First-principles data

According to PBEsol, a (10-10)-oriented surface of PtCu5 (P-3m1, trigonal) (4.5 Å slab) has a DOS within ~0.2 eV of EF of 0.435 states/eV per atom.

In the lab, MnNi3 (Pm-3m) shows an ordered moment of 3.2 μB (for Mn, ordered alloy). At the PBEsol level, L12 MnNi3 (Pm-3m) shows a DOS within ~0.2 eV of EF of 1.121 states/eV per atom, a Fermi velocity averaged over the Fermi surface of 2.225 10⁵ m/s, a degree of spin polarisation around EF of 12.18 % and a largest local magnetic moment (spin contribution) of 2.963 Bohr magnetons.

According to PBEsol, a (0001)-oriented surface of Ni2In3 (P-3m1, trigonal) (5.3 Å slab) has a DOS within ~0.2 eV of EF of 0.624 states/eV per atom.

At the r2SCAN+SOC level, a (101)-oriented surface of CuAl2-type Zr2Rh (4.2 Å slab) shows a DOS within ~0.2 eV of EF of 1.140 states/eV per atom.

At the LDA level, hcp Cu (P63/mmc, hexagonal) shows a DOS within ~0.2 eV of EF of 0.322 states/eV per atom and a Fermi velocity averaged over the Fermi surface of 9.725 10⁵ m/s.

At the AM05 level, the (10-11) surface of Sb3In2 (P-3m1) (10.7 Å film) shows a DOS within ~0.2 eV of EF of 0.296 states/eV per atom.

At the PBE level, the (010) surface of MgAl2 (Cmmm) (6.3 Å film) shows a DOS within ~0.2 eV of EF of 0.646 states/eV per atom.

At the PBEsol level, a film, in (110) orientation, of TaB (t ≈ 11 Å, outermost Ta atoms replaced with Zr) shows a DOS within ~0.2 eV of EF of 0.451 states/eV per atom.

According to PBE, the (010) surface of TiPtCuAl3 (Amm2) (7.4 Å film) has a DOS within ~0.2 eV of EF of 0.624 states/eV per atom.

At the AM05 level, Au2Ni3Sn2 (C2/m, monoclinic) shows a DOS within ~0.2 eV of EF of 0.685 states/eV per atom.

At the PBEsol level, a (110)-oriented surface of SrAg2 (Imma, orthorhombic) (4.0 Å slab) shows a DOS within ~0.2 eV of EF of 0.370 states/eV per atom.

According to LDA, a (100)-oriented surface of MnP-type IrSi (8.4 Å slab) has a DOS within ~0.2 eV of EF of 0.634 states/eV per atom.

At the PBEsol level, a (100)-oriented surface of FeB-type ZrGe (14.0 Å slab) shows a DOS within ~0.2 eV of EF of 0.515 states/eV per atom.

According to PBEsol, Pt2Pd3 (Immm, orthorhombic) has a DOS within ~0.2 eV of EF of 2.001 states/eV per atom.

According to PBE, a (110)-oriented surface of gupeiite (Fe3Si) (7.8 Å slab) has a DOS within ~0.2 eV of EF of 0.887 states/eV per atom, a degree of spin polarisation around EF of -29.34 % and a largest local magnetic moment (spin contribution) of 2.599 Bohr magnetons.

At the PBEsol level, a (001)-oriented surface of Au4Cu (C2/m, monoclinic) (5.8 Å slab) shows a DOS within ~0.2 eV of EF of 0.312 states/eV per atom.

According to LDA (VWN), a film, in (110) orientation, of LiAg2Ge (t ≈ 9 Å, outermost Ag atoms replaced with In) has a DOS within ~0.2 eV of EF of 0.278 states/eV per atom.

At the PBE level, CuSe2 (Pnnm, orthorhombic) shows a DOS within ~0.2 eV of EF of 0.475 states/eV per atom.

At the PBE level, V2NbTa2C5 (Immm) shows a DOS within ~0.2 eV of EF of 0.460 states/eV per atom.

According to PBE+D3, LiZn (Pm-3m, cubic) has a DOS within ~0.2 eV of EF of 0.300 states/eV per atom and a Fermi velocity averaged over the Fermi surface of 10.60 10⁵ m/s.

According to PBE, a (010)-oriented surface of CuAl7 (Cmmm, orthorhombic) (5.8 Å slab) (remark: doubtful: the k-mesh, or the interpolation on it, may be too coarse) has a DOS within ~0.2 eV of EF of 0.396 states/eV per atom.

At the vdW-DF-C09 level, MnP-type NiSi (Pnma) shows a DOS within ~0.2 eV of EF of 0.257 states/eV per atom.

At the r2SCAN level, LaIrSi3 (I4mm, tetragonal) shows a DOS within ~0.2 eV of EF of 0.306 states/eV per atom.

According to PBE, a (001)-oriented surface of TiSiGe (P2/c, monoclinic) (6.0 Å slab) has a DOS within ~0.2 eV of EF of 0.694 states/eV per atom.

At the PBE level, a (110)-oriented surface of bcc Ta (16.3 Å slab) shows a DOS within ~0.2 eV of EF of 1.318 states/eV per atom.

At the PBE level, a (100)-oriented surface of Ta2WMo2 (C2/m, monoclinic) (19.6 Å slab) shows a DOS within ~0.2 eV of EF of 0.669 states/eV per atom.

At the PBE+D4 level, the (110) surface of fluorite-type Al2Cu (Fm-3m) (12.2 Å film) (remark: doubtful) shows a DOS within ~0.2 eV of EF of 0.341 states/eV per atom.

According to PBEsol, a (10-10)-oriented surface of ZrTi2N3 (P-3m1, trigonal) (8.0 Å slab) has a DOS within ~0.2 eV of EF of 0.540 states/eV per atom.

According to rev-vdW-DF2, a (010)-oriented surface of Pt2GeSi (Pmc21, orthorhombic) (18.1 Å slab) has a DOS within ~0.2 eV of EF of 0.412 states/eV per atom.

According to LDA, a (010)-oriented surface of Pt2Mo-type VNi2 (8.9 Å slab) has a DOS within ~0.2 eV of EF of 1.203 states/eV per atom.

According to PBEsol, a film, in (001) orientation, of CrB (t ≈ 7 Å, outermost Cr atoms replaced with W) (remark: doubtful) has a DOS within ~0.2 eV of EF of 0.778 states/eV per atom.

According to WC, the (111) surface of L12 Fe3Pd (Pm-3m) (6.5 Å film) has a DOS within ~0.2 eV of EF of 1.342 states/eV per atom, a degree of spin polarisation around EF of -72.74 % and a largest local magnetic moment (spin contribution) of 2.905 Bohr magnetons.